Computed values

- Hg₃AsS₄Br (space group P6₃mc, No. 186), In at the Hg position (In(Hg)), 1 of 12 replaced: PBEsol+D3(BJ) (remark: doubtful) total spin moment per cell 0.067 μB, largest local magnetic moment (spin contribution) 0.018 μB
- 1T-HfTe₂ (space group P3̄m1, No. 164), Pt at the Hf position (Pt(Hf)), 1 of 9 replaced: PET-OMAD-S (machine-learned potential) (remark: doubtful: it includes the strain energy of another functional's geometry) substitution energy E_sub 2.33 eV
- Ca₄Bi₃SbO₁₄ (space group C2/m, No. 12): SOGGA11 formation energy from the elements -1.47 eV/atom
- ordered BaGa₁.₅Al₀.₅ (space group Fmmm, No. 69), neutral Ba vacancy (V(Ba)) (next to 2 Al and 10 Ga), 24 atoms/cell: r²SCAN average outward breathing displacement of the defect's nearest neighbours 0.034 Å, largest displacement of a host atom 0.121 Å
- Mg₃Y₃PtSi₂ (space group P6̄2m, No. 189), (101̄0)-oriented surface, slab thickness = 12.4 Å: HSE06 mean density of states in a window of roughly ±0.2 eV centred on EF 0.236 states/eV per atom
- TaVCrC₂ (space group R3m, No. 160), (112̄0)-oriented surface, slab thickness = 7.4 Å: PET-OMat-S (machine-learned potential) surface formation energy 2.94 J/m^2
- ordered Sn₀.₁₂₅Ge₀.₂₅Si₀.₆₂₅ (space group P4̄2m, No. 111): r²SCAN bulk modulus K 81 GPa
- Y₈CTe₄Se₃ (space group R3̄m, No. 166), neutral Y vacancy (V(Y)) (13-fold site), 32 atoms/cell: r2SCAN+SOC mean density of states in a window of roughly ±0.4 eV centred on EF 0.318 states/eV per atom
- CuPt₂NiAl₄ (space group Pmmm, No. 47): MS-B86bl formation energy from the elements -0.76 eV/atom
- rock-salt InAs: HSE06 (remark: doubtful) mean density of states in a window of roughly ±0.4 eV centred on EF 0.478 states/eV per atom
- BaNiGa2 (space group R-3m), (11-20) surface, 8.3 Å film: HSE06 E_vac − EF 2.99 eV
- TlHfS₂Cl (space group P2₁/m, No. 11): MACE-MPA-0 (machine-learned potential) volume per atom 27.1 Å³/atom
- CoAl₁₂ (space group Im3̄, No. 204): HSE06 mean density of states in a window of roughly ±0.4 eV centred on EF 0.323 states/eV per atom
- TiWCu (space group P4/nmm): r2SCAN+D3(BJ) mean density of states in a window of roughly ±0.2 eV centred on EF 0.473 states/eV per atom
- CsCuF₃ (space group I4/mcm, No. 140): PET-MAD-S 1.6 (machine-learned potential) VRH shear modulus G 20.84 GPa, VRH Young's modulus 53.17 GPa, C11 58.41 GPa, C12 10.84 GPa, C13 31.62 GPa, C33 135.4 GPa
- Fr₂Ni₃S₄ (space group Fmmm, No. 69): GGA-PBEsol volume per atom 24.6 Å³/atom
- SrCuAs (space group P-6m2), (11-20) surface, 6.2 Å film: vdW-DF2 (remark: doubtful: it includes the strain energy of another functional's geometry) surface formation energy 0.77 J/m^2
- ZrZnInAl (space group Pmmm, No. 47), Co at the Zn position (Co(Zn)), 1 of 8 replaced: GGA-PBEsol mean density of states in a window of roughly ±0.4 eV centred on EF 0.350 states/eV per atom, spin polarization P close to the Fermi level -13.57 %, total spin moment per cell 1.118 μB, largest local magnetic moment (spin contribution) 1.080 μB
- Mn₆Rh₅Pd (space group Cmmm, No. 65): GGA-PBEsol formation energy from the elements -0.07 eV/atom
- W3Pd (space group Pm-3n): r²SCAN bulk modulus K 297 GPa
- Sc3Ni7P4 (space group C2/m), neutral Ni vacancy (site 1 of 4), 28-atom cell: r²SCAN largest displacement of a host atom 0.103 Å
- Mn₂TiS₄ (space group Cm, No. 8), (010)-oriented surface, slab thickness = 8.0 Å: GAM mean density of states in a window of roughly ±0.2 eV centred on EF 0.532 states/eV per atom, spin polarization P close to the Fermi level -3.08 %, largest local magnetic moment (spin contribution) 3.821 μB
- wurtzite BeO (space group P6₃mc, No. 186), Rh at the Be position (Rh(Be)), 1 of 18 replaced: GGA-PBEsol total spin moment per cell 3 μB
- NiCu₃ (space group R3̄m, No. 166), (112̄0)-oriented surface, slab thickness = 6.2 Å: GGA-PBEsol surface formation energy 2.17 J/m^2
- RhAl3S6 (space group R-3): r²SCAN CBM effective mass 0.70 m_e
- AgIn₃As₂S₂ (space group P4̄m2, No. 115), neutral S vacancy (V(S)), supercell size: 32 atoms, reference: pure elements: r2SCAN+D3(BJ) (remark: doubtful: it includes the strain energy of another functional's geometry) defect formation energy 2.60 eV
- LaPtSn (space group P31m, No. 157), neutral La vacancy (V(La)), 27 atoms/cell: r²SCAN average outward breathing displacement of the defect's nearest neighbours -0.005 Å, largest displacement of a host atom 0.150 Å
- MgZnSi₂O₆ (space group C2/c, No. 15), (001)-oriented surface, slab thickness = 7.4 Å: HISS calculated Eg^dir 5.409 eV
- La2NiGa6 (space group Fm-3m), (111) surface, 10.2 Å film: GGA-PBEsol E_vac − EF 3.93 eV
- ordered GeSe₀.₅Te₀.₅ (space group R3m, No. 160): MGGAC mh* (harmonic average over directions) 0.577 m_e
- ordered Zr₀.₂₅Ti₀.₇₅Se₂ (space group R3̄m, No. 166): rVV10 formation energy from the elements -1.11 eV/atom
- Rb₂CdNiF₆ (space group Fm3̄m, No. 225): r2SCAN+rVV10 (remark: not the ground state) largest local magnetic moment (spin contribution) 1.751 μB